| formula | system | method | remark | result |
|---|---|---|---|---|
| clean (-111) facet of m-HfO$_{2}$ | band of the antisymmetric deformation of CH3 bonded to N (8 modes per cell) at the reacting site after the step SiMe2(NMe2)2 → SiMe2(NMe2)* + NMe2*, 1.3 nm² cell | r²SCAN+rVV10 | such values missed their lab check in r2SCAN+rVV10; the product may have lower forms | intensity-weighted mean harmonic frequency 1483 cm⁻¹; harmonic freq. (deuterated, H → D) 1066 cm⁻¹ |
| amorphous In-Ga-Zn oxide (In:Ga:Zn = 2:1:1) | Ga atom (bonded to 4 O; 3.36 Å from the defect) at an O vacancy with one H 2.3 Å away (charge -1; as H on metal; the missing O was bonded to 1 In, 1 Ga and 1 Zn; the metals nearest to the vacant site are Ga at 1.6 Å, In at 1.8 Å, Zn at 2.6 Å, Zn at 2.9 Å and Ga at 3.4 Å) | HSE06 on r²SCAN geometries | such values missed their lab check; a learned potential made the glass; metals trap two of the electrons, and in HSE06 such forms are almost never as stable as charge +1 | gallium-71 quadrupolar coupling C_Q 17.6 MHz |
| one selenium atom on suspended defect-free monolayer 1H-MoS$_{2}$ | at the transition state for passing through | r²SCAN+rVV10 | bonds of the sheet break open; the guest pulls one of the sheet's atoms from its place | calculated band gap at Γ for a periodic sheet of 81 atoms 0.76 eV |
| decomposition of adsorbed SiFI3 to adsorbed SiI3 and adsorbed F on silicon-terminated HfSi(210) (indexed with b < c < a) | - | harmonic transition-state theory on rev-vdW-DF2 | this method missed its lab check on barriers; an adsorbate has partly split; it probably has a faster way to split | decadic logarithm of the forward rate coefficient in s⁻¹ at 200 °C -2.2; decadic logarithm of the forward rate coefficient in s⁻¹ at 300 °C 0.4; decadic logarithm of the forward rate coefficient in s⁻¹ at 400 °C 2.2; 300 °C reverse rate constant per site at unit coverages, log10(k/s⁻¹) -4.7 |